Calculated properties

| crystal | system | theory | remark | ²⁷Al principal hyperfine constant A<sub>ii</sub> (smallest in magnitude) [MHz] | ²⁷Al principal hyperfine constant A<sub>ii</sub> (middle in magnitude) [MHz] | largest-magnitude principal value of the ²⁷Al hyperfine tensor [MHz] |
|---|---|---|---|---|---|---|
| 2H-AlN | Ge at the Al position next to Ge at the Al position, charge -1, spin 1/2, about Cs symmetry, nucleus: Al with 4 N at 1.87 to 1.89 Å, 3.24 Å from the atom with the most spin, mean of 2 alike | DFT-HSE06 | this charge is never the stable one; the isotropic part lacks core polarization | 8.40 | 8.71 | 13.3 |
| theta-Al<sub>2</sub>O<sub>3</sub> | Mg at the Al position next to Hf at the Al position, charge -1, spin 1/2, on the Al site with 6 O at a mean 1.93 Å and the Al site with 6 O at a mean 1.93 Å, about C1 symmetry, nucleus: Al with 6 O at 1.82 to 1.94 Å, 3.04 Å from the atom with the most spin | DFT-HSE06 | the isotropic part lacks core polarization | 66.3 | 66.8 | 71.6 |